Computed values

FeCu7 in Fm-3m, on the lattice of FeIr7 | BEEF-vdW | DOS within ~0.2 eV of E_F: 0.945 states/eV per atom | degree of spin polarisation around E_F: -64.95 % | maximum local spin moment: 2.866 μB
MoPd4Ag in Pmmm | r2SCAN meta-GGA | DOS within ~0.2 eV of E_F: 0.558 states/eV per atom
HfTiRh6 in P4/mmm, -2.4% biaxial strain in the (001) plane | r²SCAN+SOC | DOS within ~0.2 eV of E_F: 0.866 states/eV per atom
Ba2RuCoO6 in C2/m, on the lattice of Sr2RuCoO6 | r2SCAN meta-GGA | DOS within ~0.2 eV of E_F: 0.530 states/eV per atom | degree of spin polarisation around E_F: 11.75 % | maximum local spin moment: 2.979 μB
Ti5Mo4 in P-3m1, +2.4% biaxial strain in the (10-10) plane, other dimensions held | HSE06 hybrid DFT | DOS within ~0.2 eV of E_F: 0.808 states/eV per atom | strain energy per atom: 20.60 meV atom⁻¹ | mean in-plane stress (negative in compression): 8.110 GPa
Ti3PO2 in P-3m1 | HISS | DOS within ~0.2 eV of E_F: 0.572 states/eV per atom
MoWCo4Ni2 in Cmmm, -1.2% biaxial strain in the (010) plane | HSE06 hybrid DFT | DOS within ~0.2 eV of E_F: 0.513 states/eV per atom | strain energy per atom: 4.202 meV atom⁻¹ | mean in-plane stress (negative in compression): -4.828 GPa
NbCo2Al in P4/mmm | LDA (VWN)+SOC | DOS within ~0.2 eV of E_F: 0.748 states/eV per atom | average Fermi velocity: 3.773 10⁵ m/s
rock-salt InAs in Fm-3m, at 4 GPa | DFT-LDA | DOS within ~0.2 eV of E_F: 0.507 states/eV per atom | average Fermi velocity: 9.175 10⁵ m/s
TiTa7 in P4/mmm | r2SCAN meta-GGA | DOS within ~0.2 eV of E_F: 1.445 states/eV per atom
SnSe in Pm-3m, on the lattice of SnTe | optPBE-vdW | DOS within ~0.2 eV of E_F: 0.526 states/eV per atom | average Fermi velocity: 3.990 10⁵ m/s
PtPdSi2 in P21/m, +3.6% biaxial strain in the (010) plane | AM05 | DOS within ~0.2 eV of E_F: 0.281 states/eV per atom
Ti2Ni3 in Cmcm | AM05 | DOS within ~0.2 eV of E_F: 0.725 states/eV per atom
Au4Ga3Bi3 in P3m1, on the lattice of Au4Ga3Sb3 | DFT (PBEsol) | DOS within ~0.2 eV of E_F: 0.359 states/eV per atom | G_H: 14.31 GPa | Hill-averaged Young's modulus: 41.16 GPa | elastic stiffness constant C11: 132.6 GPa | elastic stiffness constant C12: 104.4 GPa | elastic stiffness constant C13: 95.14 GPa
CoPdGe2Si2 in R-3m | r2SCAN meta-GGA | DOS within ~0.2 eV of E_F: 0.221 states/eV per atom
Ti2AuNiCu2In2 in P-4m2 | DFT (PBEsol) | DOS within ~0.2 eV of E_F: 0.325 states/eV per atom | G_H: 44.82 GPa | Hill-averaged Young's modulus: 122.0 GPa | elastic stiffness constant C11: 233.1 GPa | elastic stiffness constant C12: 68.13 GPa | elastic stiffness constant C13: 137.1 GPa
Zr4Ir2Co in R-3m, +1% biaxial strain in the (0001) plane | DFT (PBEsol) | DOS within ~0.2 eV of E_F: 0.720 states/eV per atom | degree of spin polarisation around E_F: 20.13 % | maximum local spin moment: 0.926 μB | strain energy per atom: 1.850 meV atom⁻¹ | mean in-plane stress (negative in compression): 1.685 GPa
Pb4CuSe2Te3 in I4mm | DFT (PBEsol) | DOS within ~0.2 eV of E_F: 0.453 states/eV per atom
TiNb6Ga in Amm2 | DFT (PBEsol) | DOS within ~0.2 eV of E_F: 1.059 states/eV per atom
Hf3Pd2Pb3 in P-62m | r²SCAN+SOC | DOS within ~0.2 eV of E_F: 0.589 states/eV per atom
PdTe in Fm-3m, +1.5% biaxial strain in the (001) plane | DFT (PBEsol) | DOS within ~0.2 eV of E_F: 0.627 states/eV per atom | average Fermi velocity: 9.333 10⁵ m/s | strain energy per atom: 6.974 meV atom⁻¹ | mean in-plane stress (negative in compression): 3.451 GPa
Zr2Si in I4/mcm, +2.4% uniaxial strain along [110] | v2-sregTM | DOS within ~0.2 eV of E_F: 0.492 states/eV per atom
Sc5SnTe4 in I4/m | r2SCAN meta-GGA | DOS within ~0.2 eV of E_F: 0.606 states/eV per atom
RbGeO in I4/mmm | r²SCAN+rVV10 | DOS within ~0.2 eV of E_F: 0.174 states/eV per atom